DFT results

Crystal  System  Functional  Remark  Electron barrier change ΔΦn upon polarization switching (away from the electrode minus toward it) [eV]
short-circuited Mo(110)/Hf0.5Zr0.5O2(001)/Mo(110) capacitor with a polar Pca2_1 film  8 cation planes thick, ordered alloy, bcc Mo strained to fit the film, abrupt single-domain model, polarization counted from cubic fluorite, with 1/2 O removed and 1/2 N added for each outermost cation at its top interface, at the bottom electrode  PBEsol on r2SCAN+rVV10 geometries  the same calculation in r2SCAN+rVV10 missed its lab check; includes any change in the interface's bonding  0.03
a shorted capacitor of polar (Pca21) Hf0.5Zr0.5O2 (001) between Ti-ended TiN(111) electrodes  8 cation planes thick, ordered alloy, rock-salt TiN strained to fit the film, single domain, polarization counted from cubic fluorite, with Ge in place of all the outermost cations at its top interface, at the top electrode  spin-polarized r2SCAN+rVV10 on geometries relaxed without spin  the same calculation in r2SCAN+rVV10 missed its lab check; an interface reacted; includes any change in the interface's bonding  0.64